First-principles data

We ran r²SCAN with independent particles and HSE06's gap, where absorption reaches 1 per μm on zircon-type ZrSiO4 (gap: HSE06, wavelength: 589, thickness: 500) (remark: by direct transitions alone, 0.32 eV above the indirect gap) and found that its photon energy at which absorption reaches 1 per μm is 6.77 eV.

When Ruddlesden-Popper Ba2PbO4 (space group I4/mmm) (gap: HSE06, wavelength: 589, thickness: 500) is calculated with r²SCAN with independent particles and HSE06's gap, where absorption reaches 1 per μm (remark: by direct transitions alone, 0.66 eV above the indirect gap), the photon energy at which absorption reaches 1 per μm is 2.98 eV.

We ran r²SCAN with independent particles and HSE06's gap, where absorption reaches 1 per μm on LiAlTe2 (space group I-42d) (remark: 0.56 eV above the gap) and found that its photon energy at which absorption reaches 1 per μm is 3.64 eV.

We ran r²SCAN+U with independent particles and r²SCAN+U's gap, where absorption reaches 1 per μm on double perovskite Sr2CuTeO6 (remark: by direct transitions alone, 0.20 eV above the indirect gap) and found that its photon energy at which absorption reaches 1 per μm is 2.26 eV.

When stannite-type CuZn2GaSe4 is calculated with r²SCAN+rVV10 with independent particles and HSE06's gap, where absorption reaches 1 per μm, the photon energy at which absorption reaches 1 per μm is 1.93 eV.

When HfZr2N4 (space group Cmcm) is calculated with r²SCAN with independent particles and HSE06's gap, where absorption reaches 1 per μm (remark: by direct transitions alone, 0.80 eV above the indirect gap), the photon energy at which absorption reaches 1 per μm is 1.52 eV.

We ran r²SCAN with independent particles and HSE06's gap, where absorption reaches 1 per μm on chalcopyrite LiInSe2 and found that its photon energy at which absorption reaches 1 per μm is 2.78 eV.

When CaHf(BO3)2 (space group R-3) (gap: HSE06, wavelength: 589, thickness: 500) is calculated with r²SCAN with independent particles and HSE06's gap, where absorption reaches 1 per μm, the photon energy at which absorption reaches 1 per μm is 7.03 eV.

We ran r²SCAN+rVV10 with independent particles and HSE06's gap, where absorption reaches 1 per μm on Sb3AsS6 (space group Pmc21) (remark: by direct transitions alone, 0.19 eV above the indirect gap) and found that its photon energy at which absorption reaches 1 per μm is 1.64 eV.

When Al5As3Se3 (space group Pmm2) (gap: HSE06, wavelength: 589, thickness: 500) is calculated with r²SCAN+rVV10 with independent particles and HSE06's gap, where absorption reaches 1 per μm (remark: 1.14 eV above the gap), the photon energy at which absorption reaches 1 per μm is 3.17 eV.

When K2AgIrBr6 (space group P-3m1) is calculated with r²SCAN+rVV10 with independent particles and HSE06's gap, where absorption reaches 1 per μm (remark: by direct transitions alone, 0.44 eV above the indirect gap), the photon energy at which absorption reaches 1 per μm is 3.19 eV.

When Cu2ZnGeTe2S2 (space group C2) is calculated with r²SCAN with independent particles and HSE06's gap, where absorption reaches 1 per μm, the photon energy at which absorption reaches 1 per μm is 1.10 eV.

We ran r²SCAN with independent particles and HSE06's gap, where absorption reaches 1 per μm on Ag2BeSiTe4 (space group I-42m) (gap: HSE06, wavelength: 589, thickness: 500) (remark: by direct transitions alone, 0.19 eV above the indirect gap) and found that its photon energy at which absorption reaches 1 per μm is 1.05 eV.

We ran r²SCAN with independent particles and HSE06's gap, where absorption reaches 1 per μm on CuC2N3 (space group Cmcm) (remark: by direct transitions alone, 0.29 eV above the indirect gap) and found that its photon energy at which absorption reaches 1 per μm is 3.80 eV.

We ran r²SCAN with independent particles and HSE06's gap, where absorption reaches 1 per μm on YAlN2 (space group Pna21) (remark: by direct transitions alone, 0.57 eV above the indirect gap) and found that its photon energy at which absorption reaches 1 per μm is 4.08 eV.

When Hg2SiO4 (space group Pnma) (gap: HSE06, wavelength: 589, thickness: 500) is calculated with r²SCAN with independent particles and HSE06's gap, where absorption reaches 1 per μm (remark: 0.66 eV above the gap), the photon energy at which absorption reaches 1 per μm is 2.57 eV.

When Ba2WO5 (space group Pnma) (gap: HSE06, wavelength: 589, thickness: 500) is calculated with r²SCAN with independent particles and HSE06's gap, where absorption reaches 1 per μm (remark: by direct transitions alone, 0.08 eV above the indirect gap), the photon energy at which absorption reaches 1 per μm is 4.40 eV.

We ran r²SCAN+U with independent particles and r²SCAN+U's gap, where absorption reaches 1 per μm on SrV4O10 (space group P-1) (gap: own, wavelength: 633, thickness: 200) (remark: by direct transitions alone, 0.03 eV above the indirect gap) and found that its photon energy at which absorption reaches 1 per μm is 1.24 eV.

When Zn2Ti3O8 (space group P63mc) (gap: HSE06, wavelength: 450, thickness: 500) is calculated with r²SCAN with independent particles and HSE06's gap, where absorption reaches 1 per μm (remark: by direct transitions alone, 0.08 eV above the indirect gap), the photon energy at which absorption reaches 1 per μm is 4.16 eV.

We ran r²SCAN with independent particles and HSE06's gap, where absorption reaches 1 per μm on Zn2GaO2N (space group Cmc21) and found that its photon energy at which absorption reaches 1 per μm is 2.51 eV.

When orthorhombic Bi2SiO5 (space group Cmc21) (gap: HSE06, wavelength: 248, thickness: 500) is calculated with r²SCAN with independent particles and HSE06's gap, where absorption reaches 1 per μm, the photon energy at which absorption reaches 1 per μm is 4.11 eV.

When Gd2CuO4 (space group I4/mmm) is calculated with r²SCAN+U with independent particles and r²SCAN+U's gap, where absorption reaches 1 per μm (remark: by direct transitions alone, 0.88 eV above the indirect gap), the photon energy at which absorption reaches 1 per μm is 1.84 eV.

When MnIn2F6 (space group P-1) is calculated with r²SCAN+rVV10 with independent particles and HSE06's gap, where absorption reaches 1 per μm (remark: by direct transitions alone, 0.27 eV above the indirect gap), the photon energy at which absorption reaches 1 per μm is 3.83 eV.

We ran r²SCAN+U with independent particles and r²SCAN+U's gap, where absorption reaches 1 per μm on Dy2VO5 (space group Pnma) (gap: own, wavelength: 589, thickness: 50) (remark: by direct transitions alone, 0.07 eV above the indirect gap) and found that its photon energy at which absorption reaches 1 per μm is 1.81 eV.

We ran r²SCAN+U with independent particles and r²SCAN+U's gap, where absorption reaches 1 per μm on BaCu8Mg2V6O26 (space group Pm) (remark: 0.42 eV above the gap) and found that its photon energy at which absorption reaches 1 per μm is 1.25 eV.

When Mo2Te3Se (space group P3m1) is calculated with r²SCAN with independent particles and HSE06's gap, where absorption reaches 1 per μm (remark: by direct transitions alone, 0.55 eV above the indirect gap), the photon energy at which absorption reaches 1 per μm is 1.56 eV.

When RbPbIO6 (space group P312) is calculated with r²SCAN with independent particles and HSE06's gap, where absorption reaches 1 per μm (remark: by direct transitions alone, 0.85 eV above the indirect gap), the photon energy at which absorption reaches 1 per μm is 4.04 eV.

When MgIn2N2 (space group R-3m) (gap: own, wavelength: 276, thickness: 500) is calculated with r²SCAN+rVV10 with independent particles and r²SCAN+rVV10's gap, where absorption reaches 1 per μm (remark: by direct transitions alone, 0.16 eV above the indirect gap), the photon energy at which absorption reaches 1 per μm is 0.77 eV.

When GaAlN2 (space group P3m1) is calculated with r²SCAN+rVV10 with independent particles and HSE06's gap, where absorption reaches 1 per μm, the photon energy at which absorption reaches 1 per μm is 4.27 eV.

We ran r²SCAN with independent particles and r²SCAN's gap, where absorption reaches 1 per μm on Tl2VF5 (space group P4/mmm) (gap: own, wavelength: 193, thickness: 500) (remark: 2.35 eV above the gap) and found that its photon energy at which absorption reaches 1 per μm is 3.53 eV.

We ran r²SCAN+U with independent particles and r²SCAN+U's gap, where absorption reaches 1 per μm on La3VO6 (space group Cmc21) and found that its photon energy at which absorption reaches 1 per μm is 1.65 eV.

We ran r²SCAN with independent particles and HSE06's gap, where absorption reaches 1 per μm on GdAgTe2 (space group P-421m) (gap: HSE06, wavelength: 589, thickness: 500) (remark: 0.34 eV above the gap) and found that its photon energy at which absorption reaches 1 per μm is 1.89 eV.